Q: What does r2SCAN meta-GGA give for GeNiSc (Pnma, no. 62)?
A: The elastic constant C44 is 86.1 GPa, the elastic constant C55 is 65.9 GPa and the elastic constant C66 is 56.5 GPa.

Task: estimate the r2SCAN meta-GGA result for Cr2NiRh5 (I4/mmm).
Answer: magnetization 0.28 T and Fermi-level spin polarization 23 %

Q: What does r2SCAN meta-GGA give for Zr6CoPd (I4/mmm)?
A: The n(Zr 4d) per atom summed over filled states is 3.1, the EF-referenced center of mass of the occupied Zr 4d partial DOS is -1.51 eV, the n(Co 3d) per atom summed over filled states is 7.8, the EF-referenced center of mass of the occupied Co 3d partial DOS is -2.24 eV, the n(Pd 4d) per atom summed over filled states is 9.2 and the EF-referenced center of mass of the occupied Pd 4d partial DOS is -3.95 eV.

Q: What does r2SCAN meta-GGA give for Ga5Rh2 (C2/c, no. 15)?
A: The n(Rh 4d) per atom summed over filled states is 8.4, the EF-referenced center of mass of the occupied Rh 4d partial DOS is -3.27 eV, the n(Ga 4s) per atom summed over filled states is 1.1, the EF-referenced center of mass of the occupied Ga 4s partial DOS is -6.82 eV, the n(Ga 4p) per atom summed over filled states is 1.9 and the EF-referenced center of mass of the occupied Ga 4p partial DOS is -4.27 eV.

Task: estimate the r2SCAN meta-GGA result for Y2PdGe (P21/m).
Answer: shear elastic modulus 43.9 GPa, tensile modulus 113 GPa, Poisson ratio 0.28, ρ 6.44 g cm⁻³, bulk modulus 86.2 GPa and universal anisotropy index (5G_V/GR + KV/KR − 6) 0.59

Task: estimate the r2SCAN+U+rVV10 result for NiSiF6·6H2O (R-3, no. 148).
Answer: magnetic moment at the Ni site 1.74 μ_B

Task: estimate the r2SCAN+rVV10 result for C20H26MnN4O12S2 (P-1, no. 2).
Answer: shear elastic modulus 10.7 GPa, tensile modulus 28.4 GPa, Poisson ratio 0.32, ρ 1.80 g cm⁻³, bulk modulus 24.1 GPa and universal anisotropy index (5G_V/GR + KV/KR − 6) 2.9

Task: estimate the r2SCAN meta-GGA result for Cu4La3Si4 (Immm, no. 71).
Answer: mean Bader basin volume V_Bader of La 21.8 Å³, mean Bader basin volume V_Bader of Cu 16.3 Å³ and mean Bader basin volume V_Bader of Si 20.7 Å³